Calculated properties

FrZnCmTe₃ (Cmcm, No. 63) by r2SCAN+rVV10 -> sizes of spin moments (with spin-orbit coupling, Cm) 6.65 μB
Zr₃Ir₂CuGa₂Al (Amm2, No. 38) by DFT (r2SCAN) -> elastic constant (C44) 81.7 GPa, elastic constant (C55) 102 GPa, elastic constant (C66) 97.6 GPa